- LiAl4O5(OH)3 [No. 160]: DFT-r2SCAN density ρ 3.28 g/cm³, ΔE vs. competing phases 26 meV atom⁻¹, E_coh per atom 5.44 eV atom⁻¹
- NaVO3 [No. 6]: r2SCAN+U density ρ 3.46 g/cm³; vs measured: NaVO3 (β, metamunirite, Pnma): density = 2.877 g/cm³ (synthetic, specific gravity)
- TlSbSe2 [No. 166]: r2SCAN+rVV10 density ρ 7.13 g/cm³, ΔE vs. competing phases 5 meV atom⁻¹, E_coh per atom 3.02 eV atom⁻¹
- Gd2Mo2O7 [No. 88]: r2SCAN+U density ρ 7.35 g/cm³, ΔE vs. competing phases -30 meV atom⁻¹
- LaMg2NbN4 [No. 31]: DFT-r2SCAN density ρ 4.65 g/cm³, ΔE vs. competing phases 10 meV atom⁻¹, E_coh per atom 5.42 eV atom⁻¹
- Y5As3 [No. 193]: DFT-r2SCAN density ρ 5.80 g/cm³, ΔE vs. competing phases 105 meV atom⁻¹, E_coh per atom 4.91 eV atom⁻¹, Fermi-level density of states 0.67 per eV per atom
- BaPb3Fe2Nb2O12 [No. 102]: DFT-r2SCAN density ρ 7.65 g/cm³, ΔE vs. competing phases 28 meV atom⁻¹, E_coh per atom 5.52 eV atom⁻¹
- Sc5MgB4N4 [R-3m]: DFT-r2SCAN density ρ 3.81 g/cm³, ΔE vs. competing phases 79 meV atom⁻¹, E_coh per atom 6.11 eV atom⁻¹, Fermi-level density of states 0.08 per eV per atom
- tetragonal SiS2 [I-42d]: DFT-r2SCAN density ρ 2.28 g/cm³, ΔE vs. competing phases 22 meV atom⁻¹, E_coh per atom 4.26 eV atom⁻¹; vs measured: SiS2 (Ibam): cohesive energy = 4.21 eV per atom (heats of formation); SiS2 (orthorhombic, Ibam): density = 2.02 g/cm³
- Mg3TiWN5 [No. 8]: DFT-r2SCAN density ρ 6.26 g/cm³, ΔE vs. competing phases 118 meV atom⁻¹, E_coh per atom 5.33 eV atom⁻¹, Fermi-level density of states 0.08 per eV per atom
- ZnIn3AsSe4 [No. 1]: r2SCAN+rVV10 density ρ 5.42 g/cm³, ΔE vs. competing phases 6 meV atom⁻¹, E_coh per atom 3.26 eV atom⁻¹
- Al3Ti4Ta2NbO20 [No. 8]: DFT-r2SCAN density ρ 5.60 g/cm³, E_coh per atom 6.83 eV atom⁻¹
- Li2MgGa [P-43m]: DFT-r2SCAN density ρ 2.64 g/cm³, ΔE vs. competing phases -14 meV atom⁻¹, E_coh per atom 2.19 eV atom⁻¹, Fermi-level density of states 0.28 per eV per atom
- Li2BeSnTe4 [I-4]: r2SCAN+rVV10 density ρ 4.64 g/cm³, ΔE vs. competing phases 6 meV atom⁻¹, E_coh per atom 3.20 eV atom⁻¹
- chalcopyrite CuInSe2 [I-42d]: DFT-r2SCAN density ρ 5.68 g/cm³, ΔE vs. competing phases -35 meV atom⁻¹, E_coh per atom 3.40 eV atom⁻¹; vs measured: density = 5.77 g/cm³ (chalcopyrite), cohesive energy = 3.239 eV per atom (mass spectrometry)
- NaBa4Be2Zr2B6O18ICl2 [No. 102]: DFT-r2SCAN density ρ 4.12 g/cm³, ΔE vs. competing phases 83 meV atom⁻¹, E_coh per atom 6.26 eV atom⁻¹